Calculated properties

HSE06 predicts that an interstitial H atom close to the interface between Al<sub>2</sub>O<sub>3</sub> and 4H-SiC(0001) (3.7 Å into the amorphous Al2O3 from interface 1, the Si face, (0001), of 4H-SiC against Al2O3, bonded to 1 O at charge +1, bonded to 2 Al at charge -1) (remark: one site in one model; a metastable level; its depth differs with its charge; this method missed its lab check; includes rebonding) has a vertical (0 → -1) level relative to the valence band maximum of 4H-SiC of 2.91 eV, a reorganisation energy released in charge state -1 after vertical charge transition from 0 of 2.46 eV and a ΔQ (0/-1) of 4.1 amu^½ Å.
HSE06 predicts that an O vacancy near the interface of SiO2 on 4H-SiC(11-20) (0.6 Å into the amorphous SiO2 from interface 2, at a site bonded to 1 C + 1 Si) (remark: one site in one model; one charge is only metastable; this method missed its lab check) has a vertical (+2 → +1) level relative to the valence band maximum of 4H-SiC of 0.09 eV, a reorganisation energy released in charge state +1 after vertical charge transition from +2 of 0.40 eV and a ΔQ (+2/+1) of 1.2 amu^½ Å.